First-principles data

PBEsol+DMFT run on W5VN6 (P-6m2) finished: highest long-lived on-site d-electron moment in the paramagnetic (PM) phase = 0.143 μB, largest instantaneous d-electron local moment = 1.717 μB, QP mass enhancement = 1.049
PBEsol+DMFT run on YMnAl2 (Cmcm) finished: highest long-lived on-site d-electron moment in the paramagnetic (PM) phase = 2.978 μB, largest instantaneous d-electron local moment = 3.253 μB